{"formula": "an N dangling bond (backed by two Si) with added F near the interface of Si3N4 on the polar faces of GaN", "case": "2.7 Å into the amorphous Si3N4 from interface 1, the Ga face, (0001), of GaN against Si3N4", "xc": "HISS", "remark": "one site in one model; shallow levels aren't counted; a lower structure may be missing; the passivant doesn't stay bonded at the defect; the defect moves or rebonds away from this site", "lowest-energy charge state with the Fermi level at the GaN valence band edge [e]": 0.00, "stable charge q at the GaN conduction-band edge Fermi level position [e]": -2}
{"formula": "Ga vacancy-H complex in the near-interface region of Al2O3 on (0001) GaN", "case": "at a depth of 3.4 Å in GaN, measured from interface 1 between its Ga face (0001) and Al2O3", "xc": "HSE06 hybrid DFT", "remark": "one site in one model; shallow levels aren't counted; the defect moves or rebonds away from this site; includes a wider rearrangement of the stack", "lowest-energy charge state with the Fermi level at the GaN valence band edge [e]": 4, "stable charge q at the GaN conduction-band edge Fermi level position [e]": -2}